As₂GaIn₄Sb₃ (Cm), (010) surface, 8.9 Å thick film by DFT-PBEsol → electron affinity 3.87 eV
GeNiPt (Pmmn), (100) surface, 4.2 Å thick film by DFT-r2SCAN → surface energy 1.38 J/m2
Ag₂Au (P3̄m1), (101̄1) surface, 7.2 Å thick film by DFT-PBE → work function 4.77 eV
corundum-type In₂O₃ (R3̄c), (0001) surface, 7.3 Å thick film by DFT-PBE → ionization energy 6.77 eV; vs experiment: In2O3 (Ia-3): ionisation energy 8.15 eV